Calculations on Mo$_{3}$Cr$_{5}$ in Cmmm, No. 65 with r2SCAN yield a states at the Fermi level of 0.20 per eV per atom. Calculations on Sc$_{2}$AlSi in Amm2, No. 38 with r2SCAN yield a states at the Fermi level of 0.58 per eV per atom. Calculations on HfCo$_{4}$Sn$_{6}$ in I$\bar{4}$2m, No. 121 with r2SCAN yield a states at the Fermi level of 0.47 per eV per atom. Calculations on Zn$_{2}$Sn in Cmcm, No. 63 with r2SCAN yield a states at the Fermi level of 0.31 per eV per atom. With r2SCAN, we obtain for PdPt$_{14}$Zn in Amm2, No. 38 a states at the Fermi level of 1.54 per eV per atom. With r2SCAN, we obtain for IrZn in P$\bar{6}$m2, No. 187 a states at the Fermi level of 0.37 per eV per atom. With r2SCAN, we obtain for Sr$_{2}$AgAu$_{7}$ in P$\bar{4}$m2, No. 115 a states at the Fermi level of 0.39 per eV per atom. With r2SCAN, we obtain for VCo2Pt2 in Cmcm a states at the Fermi level of 0.63 per eV per atom.